| formula | space group | case | theory | remark | conduction band minimum below the vacuum level [eV] | lab value |
|---|---|---|---|---|---|---|
| Mg2GeO4 (magnesium orthogermanate) | #55 | (010) surface plane, 18.0 Å thick | r²SCAN | - | 2.70 | - |
| InAlCl6 | - | Se substituting for Cl in a sheet, 1 in 24 | HISS | doubtful | 5.49 | - |
| PdAsS(001) surface | #198 | 11.8 Å thick | v2-sregTM | - | 5.04 | - |
| MgZnO2(100) surface | #115 | 4.9 Å thick | LDA | - | 3.89 | - |
| Ta2SnO6(110) surface | #12 | 7.1 Å thick | HISS+SOC | - | 2.42 | - |
| Sn3ZnO4 | #38 | isolated sheet, 2 layers thick | rVV10 | doubtful | 3.16 | - |
| ZnTe | F-43m | (110) surface, 12.8 Å film | HSE06@PBE | - | 3.18 | ZnTe (cubic, F-43m): electron affinity 3.53 eV (298 K) |
| InGa2AsSb2(010) surface | #44 | 12.9 Å thick | PBEsol | - | 4.10 | - |
| CaMgGe(001) surface | #62 | 8.3 Å thick | MS-B86bl | - | 2.32 | - |
| BaZrP2 | R-3m | (11-20) surface, 7.8 Å film | HSE12s | doubtful: this k-mesh is coarse for a metal | 2.84 | - |
| CaSn2Te3(001) surface | #71 | 13.4 Å thick | HSE03 | - | 4.47 | - |
| CaAs2(010) surface | #62 | 7.6 Å thick | LDA | - | 3.40 | - |
| SnGe2Si2(110) surface | #12 | H-terminated 8.0 Å slab | HSE06 | - | 3.01 | - |
| MgZrO3 (magnesium zirconium trioxide) | #148 | (11-20) surface plane, 5.3 Å thick | r²SCAN | - | 2.35 | - |
| Ca2Ti3O8(110) surface | #12 | 15.7 Å thick | BEEF-vdW | - | 3.49 | - |
| AgZnVO4 | - | slab model of the (100) surface, around 8 angstroms thick, outermost oxygen swapped out for sulfur | HISS | - | 4.45 | - |